Compound & Space group & System & Functional & Remark & Result \\
\hline
polar Pca2_1 HfO₂(001) slab between the Ti faces of two TiN(111) electrodes shorted together & - & 8 cation planes thick, rock-salt TiN strained to fit the film, abrupt single-domain model, polarization counted from cubic fluorite, with 1 O removed for each outermost cation at its top interface, polarized away from the top interface & LDA on r2SCAN+rVV10 geometries & not checked against measurements; an energy is sensitive to spin; includes any change in the interface's reconstruction & energy of the oxygen-poor interface relative to the stoichiometric one (uncorrected, chemical potential set by O₂ at 0 K) 5.90 eV per O removed \\
gaseous TaH2 & - & name: tantalum dihydride & r2SCAN-D4//ωB97X-D3(BJ) & not checked against measurements; a ground state's spin is unsure; this method's vertical and adiabatic electronic energies are in an impossible order, so at least one is poor & EA_adiab 0.77 eV \\
Ru₂Al₃ intermetallic & I4/mmm & Os₂Al₃ structure, under uniaxial tensile stress along [110] & r²SCAN & - & transverse strain perpendicular to the loading direction and to [001] at 1% tensile strain -0.2 %; transverse strain perpendicular to the loading direction and to [001] at 2.5% tensile strain -0.4 %; transverse strain perpendicular to the loading direction and to [001] at 5% tensile strain -0.8 %; transverse strain perpendicular to the loading direction and to [001] at 7.5% tensile strain -1.1 % \\
cubic yttria & - & nitrogen–nitrogen complex (N_O–N_O), charge +2, spin 1, about C2 symmetry, nucleus: O with 4 Y at 2.20 to 2.35 Å, 4.61 Å from the atom with the most spin, mean of 2 alike & HSE & - & Fermi contact hyperfine coupling a_iso of ¹⁷O -1.03 MHz; anisotropic ¹⁷O hyperfine coupling constant b (A∥ = a + 2b) -0.35 MHz; ¹⁷O quadrupolar coupling constant C_Q -0.79 MHz; η_Q 0.61; N↑ − N↓ in the atom's Voronoi cell 0.004 electrons; local p-channel spin population (PAW-sphere projection) 0.003 electrons \\
Si(001)-(2×1) surface terminated with hydrogen except at the reaction site & - & gain peak (mostly the umbrella of CH3 bonded to Ge) in the infrared difference spectrum (after less before, reacting groups only, field normal to the surface, 20 cm-1 line width) of the step SiH3CH3(g) → SiH3* + CH3* (at the two atoms of one dimer (bare Ge and bare Ge)), A_cell = 2.4 nm² & r2SCAN+rVV10 & not checked against measurements; the product may have lower forms & integrated absorption intensity A gained per cell, as for one IR line of equal height 2.3 km/mol \\
adsorbate-free α-quartz SiO₂(0001) terminated by siloxane bridges & - & etch step (*O)3SiF + HF(g) → (*O)2SiF2 + *OH (HF breaking the Si-O back bond; once the site has reacted with 1 HF), 1.44 nm² slab model & transition-state theory on HSE06-D3(BJ)//r2SCAN+rVV10 with a ωB97M-V cluster correction & r2SCAN+rVV10 missed its lab check on barriers & log10 of the reaction rate per free site in s⁻¹ from the gas phase at 1 Torr and 25 °C -13.2; log10 of the reaction rate per free site in s⁻¹ from the gas phase at 1 Torr and 250 °C -6.5; log10 of the reaction rate per free site in s⁻¹ from the gas phase at 1 Torr and 600 °C -2.9; log10 of the forward rate constant (s⁻¹) at 25 °C, starting from the adsorbed reactant -8.1; log10 of the forward rate constant (s⁻¹) at 250 °C, starting from the adsorbed reactant 0.4; log10 of the forward rate constant (s⁻¹) at 600 °C, starting from the adsorbed reactant 4.8 \\
the gas-phase dissociative ionization e⁻ + Co(CO)(NO)(thf) → Co(NO)(thf) + CO⁺ + 2 e⁻ & - & thf: tetrahydrofuran & r2SCAN-D4//ωB97X-D3(BJ) & not checked against measurements & thermodynamic threshold (T = 0 K) 15.89 eV \\
W (tungsten) & Im3̄m & substitutional-interstitial Al-O pair (Al on the W site), separated by 3.64 Å, 1 host atom adjacent to both, 4 W around O, 108-site supercell & r²SCAN & not checked against measurements; the interaction reaches far, so further shells and periodic images may matter & binding energy (positive for attraction) 0.044 eV \\
CH₃CH₂I adsorbed on Ru(0001) precovered with 1.9 chd per nm² & - & 1.59 nm² cell, chd: 1,3-cyclohexadiene & rev-vdW-DF2 & - & shortest I–Ru bond length between adsorbate and surface 2.70 Å; longest C-H bond length in the adsorbate 1.11 Å; C–C bond length in the adsorbate 1.50 Å; adsorbate C–I bond length 2.31 Å \\
V on Ti's site in amorphous Ru50Ti50 & - & mean over sites & RPBE on r2SCAN geometries & not checked against measurements; a learned potential made the glass; only 1 site gave a value & E_f of the substitutional defect relative to bulk V and bulk Ti 0.46 eV \\
a shorted capacitor of wurtzite Al0.86Sc0.14N (0001) between Al(111) electrodes & - & 8 cation planes thick, ordered alloy with zigzag chains of the rarer cation, fcc Al strained to fit the film, abrupt single-domain model, at the interface that the polarization points away from & r2SCAN+rVV10 & not checked against measurements; an electrode reconstructed & Sc(film)–Al(electrode) contacts per unit interface area 6.6 per nm²; minimum Sc(film)–Al(electrode) interatomic distance d_min 3.14 Å; average Sc(film)–Al(electrode) contact distance 3.27 Å \\
the aqueous equilibrium [Ru(C2H8N2)(H2O)4]²⁺ ⇌ [Ru(C2H8N2)(OH)(H2O)3]⁺ + H⁺ & - & ligand, in any protonation state: ethylenediamine & ωB97M-V/SMD//B3LYP-D4 with no outer waters and a literature proton hydration energy & this method missed its lab check; the method's mean absolute error on like measurements is 4.1 log units & pK_a at 25 °C 10.2; Δ_rG⦵(25 °C) 58.0 kJ/mol \\
SiH₃N(CH₃)₂(ads) → SiH₂N(CH₃)₂(ads) + H(ads) on iPr-dad-precovered (0.6 nm⁻²) Ni/Si-terminated NiSi(111) & - & 1.54 nm² cell, iPr-dad: 1,4-diisopropyl-1,4-diazabutadiene & optB88-vdW//rev-vdW-DF2 & the same calculation in rev-vdW-DF2 missed its lab check on clean surfaces' barriers; the clean surface's value is doubtful; the clean surface's cell may differ in width; it binds differently on the clean surface & coverage-induced shift of the transition-state energy from its clean-surface value, both relative to the gas phase -0.01 eV \\
Al(C₂H₅)F adsorbed on the (101̄1) facet of Ni₂Al₃ with Al as the terminating layer & - & - & rev-vdW-DF2 & - & minimum Al(ads)-Al(surf) bond distance 2.69 Å; shortest F–Al bond length between adsorbate and surface 1.85 Å; adsorbate Al–C bond length 1.98 Å; adsorbate C–H bond length 1.10 Å; C–C bond length in the adsorbate 1.53 Å; adsorbate Al–F bond length 1.90 Å \\
AlH(CH₃)₂* on acac-precovered NiAl(110) (mixed Al–Ni termination, 2.4 acac ligands/nm²) & - & 1.64 nm² cell, acac: acetylacetonate & rev-vdW-DF2 & this method missed its lab check on clean surfaces; an adsorbed state may be short-lived; the clean surface's cell may differ in width & E_ads − E_ads(clean surface), positive if weaker 0.19 eV \\
wurtzite AlN & P63mc & S on N's site next to a vacancy of Al, charge 0, spin 1, about Cs symmetry, nucleus: Al with 3 N at 1.86 to 1.87 Å and 1 S at 2.25 Å, 3.83 Å from the atom with the most spin, mean of 2 alike & HSE & the isotropic part lacks core polarization & smallest-magnitude principal value of the ²⁷Al hyperfine tensor 1.04 MHz; aluminum-27 A-tensor principal value ranked second by magnitude 1.35 MHz; largest-magnitude principal value of the ²⁷Al hyperfine tensor 3.57 MHz \\